crystal  case  theory  remark  stable charge state at the VBM of amorphous ZrO₂ [e]  stable defect charge for the Fermi level at the bottom of the conduction band of amorphous ZrO₂ [e]
H interstitial near the amorphous ZrO₂/amorphous Al₂O₃ interface  0.3 Å into the amorphous Al2O3 from interface 2, bonded to 1 O at charge +1, bonded to 2 Zr at charge -1  HSE06  one site in one model; shallow levels aren't counted  1  -1